Q: What does r²SCAN give for rhombohedral TiGe$_3$O$_6$ (R3)?
A: The theoretical energy gap is 1.62 eV.

Task: estimate the HSE result for rhombohedral CsRbSn$_2$O$_3$ (cesium rubidium tin oxide) (R$\bar{3}$m).
Answer: average volume per atom 25.4 Å3/atom

Task: estimate the r²SCAN result for monoclinic scandium molybdate (Sc$_2$Mo$_3$O$_{12}$) (C2/c).
Answer: average volume per atom 12.1 Å3/atom

Q: What does r²SCAN give for tetragonal LuHfN$_2$ (lutetium hafnium nitride) (I4$_1$/amd)?
A: The incompressibility is 237 GPa.

Q: What does r²SCAN give for the (110) face of orthorhombic TaNiAs (tantalum nickel arsenide) (Pnma) (spin-restricted)?
A: The vacuum work function is 4.83 eV.

Q: What does r²SCAN+D4 give for monoclinic Ta$_2$WSeS$_5$ (Cm)?
A: The incompressibility is 52 GPa.

Task: estimate the r²SCAN result for the (001) face of tetragonal Sc$_4$ZrN$_5$ (scandium zirconium nitride) (I4/m).
Answer: vacuum work function 2.35 eV

Task: estimate the HSE result for orthorhombic NaSr(BF$_4$)(SO$_4$) (Pmmn).
Answer: ΔH$_f$ -2.67 eV/atom

Task: estimate the BEEF-vdW, on RPBE's structures result for the (301) face of tetragonal Ni-Au compound NiAu$_8$ (I4/mmm) (slab: large) (remark: relaxed again to a volume 9% larger than its try's).
Answer: adsorption energy ΔE$_{ads}$ of COOH calculated with the BEEF-vdW functional -0.35 eV, adsorption energy ΔE$_{ads}$ of HCOO calculated with the BEEF-vdW functional -0.68 eV and ΔΔE_ads(COOH − HCOO) calculated with BEEF-vdW 0.34 eV

Task: estimate the r²SCAN+rVV10 result for monoclinic Sr$_2$CdTeO$_6$ (P2$_1$/c).
Answer: magnetization M 0.00 Bohr magnetons per atom

Task: estimate the r²SCANh result for KCu15Zn8Sn8S32 (P-4).
Answer: theoretical energy gap 1.05 eV

Q: What does r²SCAN give for the (311) face of cubic Co$_2$NiSi (cobalt nickel silicide) (F$\bar{4}$3m)?
A: The surface formation energy is 2.13 J/m².

Q: What does r²SCAN give for trigonal CaZrSb$_2$ (calcium zirconium antimonide) (P$\bar{3}$m1)?
A: The shear modulus of elasticity is 34 GPa and the E is 85 GPa.

Q: What does r²SCAN give for the (110) surface of CaLa2SiO6 (Cmc21)?
A: The surface formation energy is 0.79 J/m².

Task: estimate the r²SCAN result for tetragonal Ru-Ta-Sn compound Ru$_2$TaSn (I4/mmm).
Answer: ΔH$_f$ -0.35 eV/atom

Q: What does r²SCAN give for ZrTi7N8 (Fm-3m)?
A: The shear modulus of elasticity is 190 GPa and the E is 468 GPa.

Task: estimate the r²SCAN result for monoclinic Pt$_4$AlGe$_3$ (platinum aluminum germanide) (Pm).
Answer: ΔH$_f$ -0.63 eV/atom

Q: What does r²SCAN give for tetragonal Zr$_4$Se$_5$ (zirconium selenide) (I4/m)?
A: The mass per unit volume is 6.50 g/cm³, the energy relative to competing phases is 127 meV/atom, the cohesion energy is 5.38 eV/atom and the density of states at the Fermi level is 0.53 per eV per atom.

Task: estimate the r²SCAN result for the (110) face of tetragonal Sr-Zn compound SrZn$_4$ (I4/mmm).
Answer: surface formation energy 0.87 J/m²

Q: What does r²SCAN+rVV10 give for the (0001) face of trigonal Nb$_2$CSe$_2$ (P$\bar{3}$c1)?
A: The surface formation energy is 0.17 J/m².

Task: estimate the r²SCAN result for cubic LiScC (lithium scandium carbide) (F$\bar{4}$3m).
Answer: theoretical E$_g$ (direct) 1.27 eV

Task: estimate the r²SCAN result for LaGaTe2 (P21/m).
Answer: ΔH$_f$ -1.25 eV/atom

Q: What does r²SCAN give for the (11-26) surface of Zr9SiAs8 (R-3)?
A: The surface formation energy is 0.77 J/m².

Task: estimate the HSE06 with spin-orbit coupling where it matters, at 300 K result for CuPt-ordered GaAlAs2 (R3m).
Answer: valence-band DOS effective mass m$_d$* from HSE06 0.59 m_0